formula & symmetry & functional & ΔE_mix vs. P4mm K2Li2SSe and P4mm K2Na2SSe [meV per atom] \\
\hline
orthorhombic K2NaLiSSe & Pmm2 & r2SCAN+SOC & 25.18 \\